Task: estimate the r2SCAN result for a cadmium dopant on a lutetium site in LiLuC2O6 (space group R-3) (1-in-4 replacement).
Answer: net spin moment of the cell 1 μB and largest spin moment on one atom 0.059 μB

Q: What does r2SCAN give for the neutral hafnium vacancy (site 1 of 2) in Hf2ZrNbN4 (space group Pmm2) (simulation box of 32 atoms)?
A: The density of states within about 0.4 eV of the Fermi level is 0.284 states/eV per atom.

Q: What does r2SCAN+D3(BJ) give for a freestanding sheet of Hf2ZrS4Se2 (space group Cm) (2-layer slab)?
A: The hole mass (harmonic mean over directions) is 0.244 m_e.

Task: estimate the rev-vdW-DF2 result for a silicon dopant on a tungsten site in WAl5 (space group P6_322) (1-in-8 replacement).
Answer: density of states within about 0.4 eV of the Fermi level 0.302 states/eV per atom

Task: estimate the WC result for Ca2LaInS4 (space group P2/m).
Answer: energy of formation -1.86 eV per atom

Q: What does PBEsol give for Rb4KH5 (space group R-3m) (remark: without LO-TO splitting)?
A: The top optical phonon is 739 cm⁻¹.

Q: What does HSEsol give for the (11-20) surface plane of V2CGe MAX phase (d_slab = 4.5 Å)?
A: The work function is 4.34 eV.

Task: estimate the r2SCAN+rVV10 result for Fe12B5Si (space group Immm).
Answer: density of states within about 0.4 eV of the Fermi level 0.575 states/eV per atom, spin polarisation near the Fermi level -38.04 % and largest spin moment on one atom 2.625 μB

Task: estimate the PBEsol result for Ba6MoWO12 (space group R-3).
Answer: shear modulus (Hill average) 22.80 GPa, Young's modulus (Hill average) 62.99 GPa, elastic constant C11 129.8 GPa, elastic constant C12 67.26 GPa, elastic constant C13 72.44 GPa and elastic constant C33 115.4 GPa

Task: estimate the PBEsol result for H2CuFe2As2O10 (space group P-1) (remark: not the ground state; doubtful).
Answer: largest spin moment on one atom 3.816 μB

Task: estimate the PBEsol result for the (100) surface plane of TiPd2Sn (space group I4/mmm) (d_slab = 4.3 Å).
Answer: density of states within about 0.2 eV of the Fermi level 0.844 states/eV per atom

Q: What does PBEsol give for Sn substituting for Al (next to 4 Rh and 4 Ru) in Ru3RhAl4 (space group P4/mmm) (1 in 16) (remark: doubtful)?
A: The density of states within about 0.4 eV of the Fermi level is 0.556 states/eV per atom.

Q: What does r2SCAN+SOC give for a neutral Ga vacancy (4-fold site) in Ba2Zn4Ga3Si (space group P-4m2) (30-atom cell, from the pure elements) (remark: doubtful: it includes the strain energy of another functional's geometry)?
A: The defect formation energy is 0.43 eV.

Task: estimate the HSE06 result for Nb8CuNi3Al12 (space group R-3m) (remark: doubtful: it includes the strain energy of another functional's geometry).
Answer: energy of formation -0.56 eV per atom

Q: What does PBEsol give for the (110) surface plane of M-YTaO4 (space group C2/c) (d_slab = 4.7 Å)?
A: The electron affinity is 1.88 eV.

Q: What does HSE06 give for RhAsS (space group Pca2_1)?
A: The theoretical smallest direct gap is 2.349 eV.

Q: What does PBEsol give for a neutral palladium-on-platinum antisite defect in Sc5PtPd2 (space group Fmmm) (simulation box of 32 atoms) (remark: doubtful: it relaxed to a cell whose proportions differ from the given one's by over 8%)?
A: The density of states within about 0.4 eV of the Fermi level is 1.160 states/eV per atom.

Task: estimate the PBEsol+SOC result for TiMnS4 (space group P2/m).
Answer: density of states within about 0.2 eV of the Fermi level 0.223 states/eV per atom, largest spin moment on one atom 2.757 μB and largest orbital moment on one atom, in size 0.003 μB

Task: estimate the vdW-DF2 result for an antimony dopant on a selenium site (next to 3 Mg and 1 Zn) in MgZn5S4Se2 (space group P3m1) (1-in-6 replacement) (remark: doubtful: the moment doesn't fit the electron count, so bands are partly filled on this k-mesh).
Answer: net spin moment of the cell 0.751 μB and largest spin moment on one atom 0.190 μB

Task: estimate the r2SCAN+SOC result for a hafnium dopant on a titanium site (next to 8 Ti, 2 W and 4 Zn) in Ti5WZn2 (space group I4/mmm) (1-in-20 replacement).
Answer: density of states within about 0.4 eV of the Fermi level 1.190 states/eV per atom

Q: What does r2SCAN give for MgB4 (space group P1)?
A: The lattice constant a is 7.021 Å, the lattice constant b is 7.019 Å and the lattice constant c is 8.594 Å.

Task: estimate the HSE06 result for PdPtNi2GeTi (space group P4mm).
Answer: theoretical band gap 0.00 eV

Q: What does HISS give for neutral interstitial calcium in Ca2Au3InGa4 (space group P-4m2) (simulation box of 30 atoms)?
A: The density of states within about 0.4 eV of the Fermi level is 0.304 states/eV per atom.

Q: What does PET-OMat-S (machine-learned potential) give for the (11-20) surface of RuCo3Cu (space group R3m) (3.8 Å film)?
A: The surface energy is 2.34 J/m².